{"formula": "CH3OH* dissociation to CH3O* + H* at the (110) surface of molybdenum", "xc": "r2SCAN+rVV10//rev-vdW-DF2", "remark": "the same calculation in rev-vdW-DF2 missed its lab check", "transition-state energy relative to the adsorbed reactant [eV]": 0.25, "ETS relative to the gas-phase reactant [eV]": -0.72}
{"formula": "reaction Ru(PhEt)(chd)* → Ru(chd)* + PhEt* on Ru(0001) precovered with 0.6 PhEt per nm²", "case": "1.59 nm² cell, PhEt: ethylbenzene, chd: 1,3-cyclohexadiene", "xc": "r2SCAN+rVV10//rev-vdW-DF2", "remark": "the same calculation in rev-vdW-DF2 missed its lab check on clean surfaces' barriers; DFT didn't follow the whole path", "transition-state energy relative to the adsorbed reactant [eV]": 1.04}
{"formula": "reaction Al(acac)(CH3)2* → Al(acac)(CH3)* + CH3* on Al/Co-terminated CoAl(110)", "case": "acac: acetylacetonate", "xc": "optB88-vdW//rev-vdW-DF2", "remark": "the same calculation in rev-vdW-DF2 missed its lab check; the program warned about an electronic state", "transition-state energy relative to the adsorbed reactant [eV]": 0.19, "ETS relative to the gas-phase reactant [eV]": -1.63}
{"formula": "the reaction SiBr2* → SiBr* + Br* on Si-terminated hexagonal MoSi2(10-11)", "xc": "rev-vdW-DF2", "remark": "this method missed its lab check", "transition-state energy relative to the adsorbed reactant [eV]": 0.12, "ETS relative to the gas-phase reactant [eV]": -2.33}
{"formula": "reaction Rh(C2H4)2(Cp)* → Rh(cyclo[CCHCHCHCH])(C2H4)2* + H* on Rh(211)", "xc": "rev-vdW-DF2", "remark": "this method missed its lab check; the barrier may be far too high, as the path may not begin at the reactant's lowest pose; only an estimate, as no saddle converged", "transition-state energy relative to the adsorbed reactant [eV]": 0.45, "ETS relative to the gas-phase reactant [eV]": -2.53}
{"formula": "CH3N(CH3)CH2CNCH3* dissociation to CH3NCCH2* + N(CH3)2* on CoSi2(111)-Si", "xc": "r2SCAN+rVV10//rev-vdW-DF2", "remark": "the same calculation in rev-vdW-DF2 missed its lab check", "transition-state energy relative to the adsorbed reactant [eV]": 0.80}
{"formula": "reaction CpH* → (Cp)* + H* on Ni-terminated δ-Ni2Si(100) (axes b < a < c)", "xc": "r2SCAN+rVV10//rev-vdW-DF2", "remark": "the same calculation in rev-vdW-DF2 missed its lab check", "transition-state energy relative to the adsorbed reactant [eV]": 1.07, "ETS relative to the gas-phase reactant [eV]": -1.34}
{"formula": "CHCHCHC(ads) → CHCHC(ads) + CH(ads) on ZrSi2(021) (Si termination, axis order c < a < b)", "xc": "RPBE//rev-vdW-DF2", "transition-state energy relative to the adsorbed reactant [eV]": 1.26}
{"formula": "SiClN(C(CH3)(NCH3))(CH3)* → Me-amd* + SiCl* on Si-terminated IrSi(011) (b < a < c)", "case": "Me-amd: N,N'-dimethylacetamidinate", "xc": "rev-vdW-DF2", "remark": "this method missed its lab check", "transition-state energy relative to the adsorbed reactant [eV]": 0.96}
{"formula": "surface decomposition of CH2OH* to CHOH* + H* on the Si termination of tetragonal-phase WSi2(112)", "xc": "rev-vdW-DF2", "remark": "this method missed its lab check", "transition-state energy relative to the adsorbed reactant [eV]": 1.58}
{"formula": "the reaction CH2NH* → CH2N* + H* on Ir(111)", "xc": "r2SCAN+rVV10//rev-vdW-DF2", "remark": "the same calculation in rev-vdW-DF2 missed its lab check", "transition-state energy relative to the adsorbed reactant [eV]": 1.23, "ETS relative to the gas-phase reactant [eV]": -0.95}
{"formula": "the reaction SiI3OCH(CH2N(CH3)2)(CH3)* → SiI2OCH(CH2N(CH3)2)(CH3)* + I* on Si-terminated NiSi2(111)", "xc": "r2SCAN+rVV10//rev-vdW-DF2", "remark": "the same calculation in rev-vdW-DF2 missed its lab check", "transition-state energy relative to the adsorbed reactant [eV]": 0.40, "ETS relative to the gas-phase reactant [eV]": -1.07}
{"formula": "the reaction dmap* → CH3N(CH2)CH2CH(CH3)O* + H* on Ni(111)", "case": "dmap: 1-dimethylamino-2-propoxide", "xc": "optB88-vdW//rev-vdW-DF2", "remark": "the same calculation in rev-vdW-DF2 missed its lab check", "transition-state energy relative to the adsorbed reactant [eV]": 0.99}
{"formula": "reaction Rh(CH3CH(CH2)CH3)F* → Rh(CH3CH(CH2)CH3)* + F* on Al/Rh-terminated RhAl(110)", "xc": "optB88-vdW//rev-vdW-DF2", "remark": "the same calculation in rev-vdW-DF2 missed its lab check", "transition-state energy relative to the adsorbed reactant [eV]": 0.24}
{"formula": "reaction NiCp2* → Ni(cyclo[CCHCHCHCH])(Cp)* + H* on Ni/Si-terminated NiSi(111) precovered with 1.9 (Cp) per nm²", "case": "lateral cell area: 1.54 nm²", "xc": "RPBE//rev-vdW-DF2", "transition-state energy relative to the adsorbed reactant [eV]": 1.21, "transition-state energy relative to that on the clean surface, both referenced to the gas phase [eV]": 0.63}
{"formula": "elementary step Ta(CH2)* → Ta* + CH2* on the Al-terminated Al3Ta(110) slab", "xc": "rev-vdW-DF2", "remark": "this method missed its lab check; the saddle has no imaginary mode on a rigid slab", "transition-state energy relative to the adsorbed reactant [eV]": 1.57}
{"formula": "the reaction SiH2Cl2* → SiH2Cl* + Cl* on Si-terminated C54-TiSi2(111)", "xc": "rev-vdW-DF2", "remark": "this method missed its lab check; only an estimate, as no saddle converged", "transition-state energy relative to the adsorbed reactant [eV]": 0.13, "ETS relative to the gas-phase reactant [eV]": -0.33}
{"formula": "CCCC* → 2 C2* on Si-terminated Mo3Si(110)", "xc": "r2SCAN+rVV10//rev-vdW-DF2", "remark": "the same calculation in rev-vdW-DF2 missed its lab check", "transition-state energy relative to the adsorbed reactant [eV]": 1.07}
{"formula": "the reaction Al(CH3CH(CH2)CH3)2(Cp)* → Al(CH3CH(CH2)CH3)(Cp)* + CH3CH(CH2)CH3* on Al/Sc-terminated Al3Sc(111)", "xc": "optB88-vdW//rev-vdW-DF2", "remark": "the same calculation in rev-vdW-DF2 missed its lab check", "transition-state energy relative to the adsorbed reactant [eV]": 0.54, "ETS relative to the gas-phase reactant [eV]": -1.13}
{"formula": "H loss from cyclo[C(CH3)CH2CH2CH2CH]* to the surface, giving cyclo[C(CH3)CH2CH2CHCH]* + H*, on Pt(111)", "xc": "r2SCAN+rVV10//rev-vdW-DF2", "remark": "the same calculation in rev-vdW-DF2 missed its lab check", "transition-state energy relative to the adsorbed reactant [eV]": 0.64, "ETS relative to the gas-phase reactant [eV]": -1.32}
{"formula": "reaction Ta((CH3)3CN)(N(CH3)2)3(NH)* → Ta((CH3)3CN)(N(CH3)2)3* + NH* on N-terminated ε-TaN(10-11)", "xc": "optB88-vdW//rev-vdW-DF2", "remark": "the same calculation in rev-vdW-DF2 missed its lab check; the saddle has no imaginary mode on a rigid slab; the barrier may be too low, as DFT didn't follow the whole path", "transition-state energy relative to the adsorbed reactant [eV]": 0.17}
{"formula": "reaction Al(Me-amd)* → Al* + Me-amd* on Al/Ni-terminated NiAl(110)", "case": "Me-amd: N,N'-dimethylacetamidinate", "xc": "r2SCAN+rVV10//rev-vdW-DF2", "remark": "the same calculation in rev-vdW-DF2 missed its lab check; the saddle has no imaginary mode on a rigid slab; DFT didn't follow the whole path", "transition-state energy relative to the adsorbed reactant [eV]": 1.43}
{"formula": "decomposition of chemisorbed or physisorbed SiHI2 to surface-bound SiHI and I on Co/Si-terminated CoSi(100)", "xc": "RPBE//rev-vdW-DF2", "transition-state energy relative to the adsorbed reactant [eV]": 0.09}
{"formula": "the reaction HCHO* → CH2* + O* on Sc/Si-terminated ScSi(010) (axes c < a < b)", "xc": "optB88-vdW//rev-vdW-DF2", "remark": "the same calculation in rev-vdW-DF2 missed its lab check", "transition-state energy relative to the adsorbed reactant [eV]": 1.07, "ETS relative to the gas-phase reactant [eV]": -1.14}
{"formula": "decomposition of chemisorbed or physisorbed CH3NH2 to surface-bound CH3NH and H on Al/Ir-terminated IrAl(110)", "xc": "r2SCAN+rVV10//rev-vdW-DF2", "remark": "the same calculation in rev-vdW-DF2 missed its lab check", "transition-state energy relative to the adsorbed reactant [eV]": 1.20, "ETS relative to the gas-phase reactant [eV]": -0.12}
{"formula": "reaction Mo((CH3)3CN)(N(CH3)2)* → Mo((CH3)3CN)* + N(CH3)2* on Si-terminated Mo5Si3(110)", "xc": "optB88-vdW//rev-vdW-DF2", "remark": "the same calculation in rev-vdW-DF2 missed its lab check; a ligand is bound by another atom than usual; the barrier may be too low, as DFT didn't follow the whole path", "transition-state energy relative to the adsorbed reactant [eV]": 0.87}
{"formula": "the reaction Al(CH3)2ClI* → Al(CH3)2Cl* + I* on Al-terminated θ-CuAl2(001)", "xc": "RPBE//rev-vdW-DF2", "remark": "the saddle has no imaginary mode on a rigid slab", "transition-state energy relative to the adsorbed reactant [eV]": 0.31}
{"formula": "breakdown of Co(CH2CHCH2)(CO) already adsorbed on cobalt (0001) into Co(CO)* and CH2CHCH2*", "xc": "RPBE//rev-vdW-DF2", "remark": "DFT didn't follow the whole path", "transition-state energy relative to the adsorbed reactant [eV]": 0.78}
{"formula": "dissociation of adsorbed Ti(NH) into adsorbed TiN and H on N/Ti-terminated TiN(100)", "xc": "rev-vdW-DF2", "remark": "this method missed its lab check; the barrier may be too low, as DFT didn't follow the whole path", "transition-state energy relative to the adsorbed reactant [eV]": 0.74}
{"formula": "Al(C2H5)3(ads) → Al(C2H5)2(ads) + C2H5(ads) on γ-TiAl(110) with Al termination", "xc": "r2SCAN+rVV10//rev-vdW-DF2", "remark": "the same calculation in rev-vdW-DF2 missed its lab check; it probably has a faster way to split; the slab's lower magnetic state isn't used; a reactant or product has no intact minimum", "transition-state energy relative to the adsorbed reactant [eV]": 0.03, "ETS relative to the gas-phase reactant [eV]": -1.31}
{"formula": "the reaction CH2CCH* → CHCCH* + H* on Si-terminated TaSi2(10-12)", "xc": "rev-vdW-DF2", "remark": "this method missed its lab check; the surface itself rearranges", "transition-state energy relative to the adsorbed reactant [eV]": 0.77}
{"formula": "fragmentation of surface-bound Al(N(CH3)2)F2 into AlF2 and N(CH3)2 adsorbates on the aluminum-terminated (100) facet of RuAl", "xc": "r2SCAN+rVV10//rev-vdW-DF2", "remark": "the same calculation in rev-vdW-DF2 missed its lab check", "transition-state energy relative to the adsorbed reactant [eV]": 1.53, "ETS relative to the gas-phase reactant [eV]": -1.71}